At the DFT (LDA) level, Ba2ZrPbO6 in Fm-3m (remark: doubtful) shows a harmonic mean of the directional hole effective masses of 1.215 m₀. According to r2SCAN+rVV10, TaVPd2 in P4mm has a mean atomic volume of 15.1 Å3/atom. At the GW (G0W0 from r2SCAN) level, Ca1 Mg2 Se3 in Immm (same cell size and shape as CaMg2S3) shows a computed energy gap of 3.83 eV. At the hybrid DFT (HSE06) level, lead diselenide (PbSe2) in Pa-3 shows a computed energy gap of 1.01 eV. At the DFT (r2SCAN) level, As3 Ga2 In4 Sb3 in P3m1 shows a mass per unit volume of 5.513 g/cm³, an average nearest-neighbour interatomic distance of 2.643 Å, a unit-cell parameter a of 4.381 Å, a lattice parameter c of 21.54 Å and a mean bond length between the Sb site and its 4 nearest neighbours of 2.727 Å. According to hybrid DFT (HSE06), Cd1 Se2 Te2 Zn3 in Cm (biaxially strained by +3.6% in the (001) plane, cell otherwise fixed) has a computed E_g^dir of 1.251 eV, a total energy per atom referenced to zero strain of 23.56 meV atom⁻¹ and an average in-plane stress (tensile positive) of 3.529 GPa. According to hybrid DFT (HSE06), aluminum arsenate (AlAsO4) in F-43m has a computed energy gap of 6.18 eV. At the PET-MAD-S 1.6 (machine-learned potential) level, Al1 In2 P2 Sb1 in P-3m1 (remark: without LO-TO splitting) shows a highest Γ-point phonon frequency of 272 cm-1.